First-principles data

encounter complex of GaF3 and CH3CH(CH3)OH in the gas-phase protolysis yielding Ga(CH3CH(CH3)O)F2 and HF, singlet by ωB97X-D3(BJ) → distance between the Ga and F atoms whose bond is broken in the reaction 1.76 angstrom, Mayer bond index of the Ga-F bond that the reaction cleaves 0.97, distance between the H and O atoms whose bond is broken in the reaction 0.97 angstrom, Mayer bond index of the H-O bond that the reaction cleaves 0.94, distance between the Ga and O atoms that become bonded in the reaction 2.00 angstrom, Ga-O MBO (bond formed on reaction) 0.48
product complex of the vapor-phase ligand redistribution NbF5 + Ga(CH3)3 → Nb(CH3)F4 + Ga(CH3)2F, singlet by ωB97X-D3(BJ) → distance between the Ga and F atoms that become bonded in the reaction 1.97 angstrom, Ga-F MBO (bond formed on reaction) 0.40